Simulation summary

orthorhombic Sc6Mg5Hg [Cmmm, #65] | r²SCAN+rVV10 | volume: 22.6 Å³ per atom
rhombohedral Y2FeAl3 [R-3m, #166] | DFT-r2SCAN | volume: 19.4 Å³ per atom
orthorhombic Rb2Sn3O7 [Pnma, #62] | r²SCAN+rVV10 | volume: 14.6 Å³ per atom
Hf3ZrN2 [Pm] | DFT-r2SCAN | volume: 15.5 Å³ per atom